Simulation summary

With r2SCAN, we obtain for LaTiNbO6 (space group C2) a B/G of 2.32, a longitudinal speed of sound of 6.17 km s⁻¹, a vt of 3.23 km s⁻¹, a mean acoustic wave velocity of 3.61 km s⁻¹, a TD of 455 K and a minimum lattice thermal conductivity κ_min of 1.3 W/m·K.

Calculations on tetragonal CaNiPtSi2 (space group I-4m2, no. 119) with r2SCAN (remark: metallic, and in good metals electrons carry most of the heat) yield a B/G of 2.38, a longitudinal speed of sound of 5.17 km s⁻¹, a vt of 2.68 km s⁻¹, a mean acoustic wave velocity of 3.00 km s⁻¹, a TD of 353 K and a minimum lattice thermal conductivity κ_min of 0.91 W/m·K.

Calculations on triclinic C22H42 (space group P-1, no. 2) with r²SCAN+rVV10 yield a B/G of 1.71, a longitudinal speed of sound of 4.24 km s⁻¹, a vt of 2.43 km s⁻¹, a mean acoustic wave velocity of 2.70 km s⁻¹, a TD of 412 K and a minimum lattice thermal conductivity κ_min of 1.3 W/m·K.

With r2SCAN, we obtain for hexagonal Hf6NiBi2 (space group P-62m, no. 189) (remark: metallic, and in good metals electrons carry most of the heat) a B/G of 1.83, a longitudinal speed of sound of 3.95 km s⁻¹, a vt of 2.22 km s⁻¹, a mean acoustic wave velocity of 2.47 km s⁻¹, a TD of 265 K and a minimum lattice thermal conductivity κ_min of 0.61 W/m·K.

With r²SCAN+U, we obtain for rhombohedral Sr6BiFe(BO3)6 (space group R-3, no. 148) a B/G of 1.90, a longitudinal speed of sound of 5.49 km s⁻¹, a vt of 3.06 km s⁻¹, a mean acoustic wave velocity of 3.41 km s⁻¹, a TD of 436 K and a minimum lattice thermal conductivity κ_min of 1.2 W/m·K.

With r2SCAN, we obtain for cubic LaIrP (space group P213, no. 198) (remark: metallic, and in good metals electrons carry most of the heat) a B/G of 4.22, a longitudinal speed of sound of 4.31 km s⁻¹, a vt of 1.83 km s⁻¹, a mean acoustic wave velocity of 2.07 km s⁻¹, a TD of 223 K and a minimum lattice thermal conductivity κ_min of 0.58 W/m·K.

Calculations on trigonal CaZnMnF6 (space group P-31c, no. 163) with r²SCAN+U yield a B/G of 2.66, a longitudinal speed of sound of 5.75 km s⁻¹, a vt of 2.88 km s⁻¹, a mean acoustic wave velocity of 3.23 km s⁻¹, a TD of 409 K and a minimum lattice thermal conductivity κ_min of 1.2 W/m·K.

Calculations on hexagonal Na3Ca3GaP4 (space group P63mc, no. 186) with r2SCAN yield a B/G of 1.71, a longitudinal speed of sound of 5.65 km s⁻¹, a vt of 3.24 km s⁻¹, a mean acoustic wave velocity of 3.60 km s⁻¹, a TD of 376 K and a minimum lattice thermal conductivity κ_min of 0.83 W/m·K.

Calculations on La3P2Se (space group P-3m1) with r²SCAN+rVV10 (remark: metallic, and in good metals electrons carry most of the heat) yield a B/G of 1.71, a longitudinal speed of sound of 4.97 km s⁻¹, a vt of 2.85 km s⁻¹, a mean acoustic wave velocity of 3.17 km s⁻¹, a TD of 311 K and a minimum lattice thermal conductivity κ_min of 0.65 W/m·K.

Calculations on tetragonal MgSnMoO6 (space group P42nm, no. 102) with r2SCAN yield a B/G of 2.02, a longitudinal speed of sound of 7.26 km s⁻¹, a vt of 3.96 km s⁻¹, a mean acoustic wave velocity of 4.42 km s⁻¹, a TD of 586 K and a minimum lattice thermal conductivity κ_min of 1.7 W/m·K.

Calculations on Y3Mg2Ni2 (space group Cmmm) with r2SCAN (remark: metallic, and in good metals electrons carry most of the heat) yield a B/G of 1.87, a longitudinal speed of sound of 4.65 km s⁻¹, a vt of 2.60 km s⁻¹, a mean acoustic wave velocity of 2.89 km s⁻¹, a TD of 303 K and a minimum lattice thermal conductivity κ_min of 0.68 W/m·K.

With r2SCAN, we obtain for cubic AlTi4S8 (space group F-43m, no. 216) a B/G of 1.85, a longitudinal speed of sound of 6.21 km s⁻¹, a vt of 3.48 km s⁻¹, a mean acoustic wave velocity of 3.87 km s⁻¹, a TD of 431 K and a minimum lattice thermal conductivity κ_min of 1.0 W/m·K.

With r2SCAN, we obtain for tetragonal ScRh2In (space group P4/mmm, no. 123) (remark: metallic, and in good metals electrons carry most of the heat) a B/G of 2.27, a longitudinal speed of sound of 5.28 km s⁻¹, a vt of 2.78 km s⁻¹, a mean acoustic wave velocity of 3.11 km s⁻¹, a TD of 365 K and a minimum lattice thermal conductivity κ_min of 0.94 W/m·K.

With r²SCAN+rVV10, we obtain for orthorhombic CsNaHgS2 (space group Cmme, no. 67) a B/G of 1.95, a longitudinal speed of sound of 2.66 km s⁻¹, a vt of 1.47 km s⁻¹, a mean acoustic wave velocity of 1.64 km s⁻¹, a TD of 158 K and a minimum lattice thermal conductivity κ_min of 0.33 W/m·K.

Calculations on orthorhombic Ti3Rh5 (space group Pbam, no. 55) with r2SCAN (remark: metallic, and in good metals electrons carry most of the heat) yield a B/G of 2.96, a longitudinal speed of sound of 5.85 km s⁻¹, a vt of 2.82 km s⁻¹, a mean acoustic wave velocity of 3.17 km s⁻¹, a TD of 389 K and a minimum lattice thermal conductivity κ_min of 1.1 W/m·K.

Calculations on HfTi3Al2 (space group P-3m1) with r2SCAN (remark: metallic, and in good metals electrons carry most of the heat) yield a B/G of 1.60, a longitudinal speed of sound of 6.05 km s⁻¹, a vt of 3.54 km s⁻¹, a mean acoustic wave velocity of 3.92 km s⁻¹, a TD of 452 K and a minimum lattice thermal conductivity κ_min of 1.1 W/m·K.

Calculations on hexagonal NdRhSn (space group P-62m, no. 189) with r2SCAN (remark: metallic, and in good metals electrons carry most of the heat) yield a B/G of 3.23, a longitudinal speed of sound of 4.08 km s⁻¹, a vt of 1.91 km s⁻¹, a mean acoustic wave velocity of 2.15 km s⁻¹, a TD of 228 K and a minimum lattice thermal conductivity κ_min of 0.56 W/m·K.

Calculations on trigonal AgWAsO6 (space group P-31c, no. 163) with r2SCAN yield a B/G of 3.22, a longitudinal speed of sound of 4.29 km s⁻¹, a vt of 2.01 km s⁻¹, a mean acoustic wave velocity of 2.26 km s⁻¹, a TD of 290 K and a minimum lattice thermal conductivity κ_min of 0.85 W/m·K.

Calculations on rhombohedral Mg2ScNbO6 (space group R3, no. 146) with r2SCAN yield a B/G of 1.89, a longitudinal speed of sound of 8.20 km s⁻¹, a vt of 4.57 km s⁻¹, a mean acoustic wave velocity of 5.09 km s⁻¹, a TD of 682 K and a minimum lattice thermal conductivity κ_min of 2.0 W/m·K.

With r2SCAN, we obtain for monoclinic MoAl4 (space group Cm, no. 8) (remark: metallic, and in good metals electrons carry most of the heat) a B/G of 1.48, a longitudinal speed of sound of 7.28 km s⁻¹, a vt of 4.34 km s⁻¹, a mean acoustic wave velocity of 4.80 km s⁻¹, a TD of 569 K and a minimum lattice thermal conductivity κ_min of 1.4 W/m·K.

Calculations on orthorhombic Ba2SnSb2 (space group Cmc21, no. 36) with r²SCAN+rVV10 yield a B/G of 1.93, a longitudinal speed of sound of 3.10 km s⁻¹, a vt of 1.72 km s⁻¹, a mean acoustic wave velocity of 1.91 km s⁻¹, a TD of 170 K and a minimum lattice thermal conductivity κ_min of 0.32 W/m·K.

Calculations on tetragonal Y3Pd12Ag (space group P4/mmm, no. 123) with r2SCAN (remark: metallic, and in good metals electrons carry most of the heat) yield a B/G of 2.90, a longitudinal speed of sound of 4.49 km s⁻¹, a vt of 2.18 km s⁻¹, a mean acoustic wave velocity of 2.45 km s⁻¹, a TD of 285 K and a minimum lattice thermal conductivity κ_min of 0.75 W/m·K.

Calculations on Ti(IO3)4 (space group P-1) with r2SCAN yield a B/G of 1.79, a longitudinal speed of sound of 3.17 km s⁻¹, a vt of 1.79 km s⁻¹, a mean acoustic wave velocity of 1.99 km s⁻¹, a TD of 239 K and a minimum lattice thermal conductivity κ_min of 0.61 W/m·K.

With r²SCAN+U, we obtain for rhombohedral Cu3MgFe2O8 (space group R-3m, no. 166) (remark: metallic, and in good metals electrons carry most of the heat) a B/G of 3.11, a longitudinal speed of sound of 7.13 km s⁻¹, a vt of 3.38 km s⁻¹, a mean acoustic wave velocity of 3.81 km s⁻¹, a TD of 523 K and a minimum lattice thermal conductivity κ_min of 1.6 W/m·K.